Simulation summary

Formula, System, Theory, Remark, Result
reaction HCOOH* → HCO* + OH* on Rh(111) precovered with 2.5 Me-amd per nm², "1.57 nm² cell, Me-amd: N,N'-dimethylacetamidinate", r²SCAN+rVV10//rev-vdW-DF2, "the same calculation in rev-vdW-DF2 missed its lab check on clean surfaces' barriers; the barrier may be too high, as the path starts above the reactants' lowest state; any barrier to entering the layer is left out; the slab's lower magnetic state isn't used", E_TS − E(gas-phase reactant) -0.64 eV
"TiO2(001) (anatase, hydroxylated, terminal OH at 4.7 nm⁻²)", "Ti atom (in C8H20N2Ti; bonded to 2 N, and to 2 O of the surface) of the adsorbed product of the step O-H* + O-Ti(NEt2)3* → (O)2Ti(NEt2)2* + HNEt2 (earlier: Ti(NEt2)4 binds at O-H and loses NEt2 as HNEt2), at a coverage of 0.78/nm²", PBEsol ΔSCF on r²SCAN+rVV10 geometries, "its lab check passed, but had no case like this; the real surface's full reconstruction is left out; its calibration, in a metal, may not carry over; the product may have lower forms; less sure for a transition metal in a compound", "Ti 2p3/2 BE (vs. E_vac of the adsorbate-free surface, one-point calibration to experiment) 461.58 eV"